Computed values

With GGA-PBEsol, we obtain for a (101) slab of L10 RhV (film thickness 10.8 Å) (remark: doubtful: the cells may differ in a second way, such as a distortion that only some of them made, so their differences needn't come from the stated change) a density of states within about 0.2 eV of the Fermi energy of 0.862 states/eV per atom.
Calculations on a neutral Sc interstitial in ScPdSi in P31m (27-atom cell, from the pure elements) with HSE06 hybrid DFT (remark: doubtful: it includes the strain energy of another functional's geometry) yield a ΔE$_{f}$ of 3.2 eV.
Calculations on a (110) slab of ZnAg$_{2}$Sc in P4mm, tetragonal (film thickness 4.7 Å) with HSE06 hybrid DFT yield a density of states within about 0.2 eV of the Fermi energy of 0.697 states/eV per atom.
Calculations on a neutral Sc-on-Co antisite in Sc5Co2Te in Fmmm (32-atom cell, from the pure elements) with GGA-PBEsol yield a ΔE$_{f}$ of 2.2 eV.